DFT results

YBi(PO4)2 (I-4m2), Mg on Y's site / r2SCAN with HSE06 band edges (remark: further charges may be stable) / transition level above valence band (0/-1) 0.87 eV / transition level below conduction band (0/-1) 5.37 eV
orthorhombic PdI2O6 (Pbca), neodymium incorporated on the palladium sublattice / r2SCAN+rVV10 with HSE06 band edges (remark: further charges may be stable) / zero phonon line (hole capture at charge 0) 2.05 eV / relaxation energy (hole capture at charge 0) 0.54 eV / mean phonon energy (hole capture at charge 0) 68 meV / lower bound on the Huang Rhys factor (hole capture at charge 0) 8.0 / classical barrier to nonradiative capture (hole capture at charge 0) 1.05 eV / emission peak if radiative (hole capture at charge 0) 1.51 eV
BaZr0.7Si0.3(PO4)2 (C2/m), random-alloy phase / r2SCAN meta-GGA / formation energy -2.99 eV per atom
hexagonal AuScGe (10-12) (P63mc), a half-occupied layer of Au termination above Ge / r2SCAN meta-GGA / work function 4.43 eV
orthorhombic Mg5Rb2As4 (Cmcm), selenium incorporated on the arsenic sublattice, 8f site at (0, 0.27, 0.1) / HSE06 hybrid DFT / transition level above valence band (+1/0) 2.09 eV / transition level below conduction band (+1/0) 0.02 eV
alpha-ZnP2O6 (C2/c), C on O's site, site 8f at 0.15 0.26 0.19 / HSE06 hybrid DFT / transition level above valence band (+4/+2) 1.49 eV / transition level below conduction band (+4/+2) 5.59 eV / transition level above valence band (+2/+1) 2.03 eV / transition level below conduction band (+2/+1) 5.05 eV / transition level above valence band (-1/-2) 3.89 eV / transition level below conduction band (-1/-2) 3.19 eV
monoclinic HgCu2GeSe2S2 (C2), nitrogen incorporated on the sulfur sublattice, in the growth regime where the defect forms most readily / r2SCAN with HSE06 band edges / formation energy with Fermi level in mid gap 2.67 eV
β-Si3N4, hafnium incorporated on the silicon sublattice adjacent to oxygen incorporated on the nitrogen sublattice / r2SCAN meta-GGA (remark: some electrons of Hf_Si(-2) may be the host's own; the host may rearrange around O_N(-1)) / binding energy (positive if they attract) (Hf_Si(-2) + O_N(-1) → Hf_Si–O_N(-3)) 1.94 eV